Simulation summary

formula; space group; method; result
RuBi2; Pnnm; PBEsol; E_f 0.10 eV per atom
RuCoNi2B4; Pm; SevenNet-l3i5 (machine-learned potential); compression modulus 276 GPa